When the (221) face of Mn₃Al intermetallic (Pm3̄m) is calculated with DFT-r2SCAN, the surface energy is 1.77 J/m2.
We ran DFT-r2SCAN on the (0001) face of RbPaN₂ (rubidium protactinium nitride) (R3̄m) (remark: may be polar) and found that its surface energy is 1.31 J/m2.
We ran r²SCAN+rVV10 on the (010) face of GeTe (Cmcm) and found that its surface energy is 0.18 J/m2.
When the (11-21) surface of ThNi2Al3 (P6/mmm) (no spin) is calculated with DFT-r2SCAN, the surface energy is 1.74 J/m2.
When the (101̄2) face of SrHgSn intermetallic (P6₃mc) is calculated with r²SCAN+rVV10, the surface energy is 0.76 J/m2.
We ran DFT-r2SCAN on the (0001) face of NaAu₃Sn₄ intermetallic (P6₃mc) and found that its surface energy is 0.49 J/m2.
We ran DFT-r2SCAN on the (110) face of TcN (technetium nitride) (Pm3̄m) and found that its surface energy is 1.61 J/m2.
We ran DFT-r2SCAN on the (011̄4) face of La₆Gd₂O₁₁ (lanthanum gadolinium oxide) (P3̄m1) and found that its surface energy is 0.76 J/m2.